At the r²SCAN level, CrNiP2 [Pmc21] shows an absolute value of eQV_zz/h at the nickel nucleus of 3.16 MHz and a highest NQR transition frequency for Ni of 1.63 MHz. According to r2SCAN shifted to the HSE06 gap, InGa2F9 [P321] has a real part of the refractive index at 589 nm with the electric field perpendicular to c of 1.46 and a nc(589 nm) of 1.48. At the r²SCAN level, CaPdCd [Pnma] shows an average Ca Bader charge of 1.38 e, an average Pd Bader charge of -1.22 e and an average Cd Bader charge of -0.16 e. According to r²SCAN, Rh4Ir2Pt3 [C2/m] has an absorption cross section per unit volume of a small sphere in water from 400 to 700 nm of 7.2 μm²/μm³ and an absorption cross section per unit volume of a small sphere in water from 700 to 1350 nm of 1.6 μm²/μm³.